Calculated properties

At the PBEsol level, delafossite CuLaO2 [R-3m] shows an elastic stiffness c33 of 206.3 GPa, an elastic stiffness c44 of 10.44 GPa and a ν_VRH of 0.389.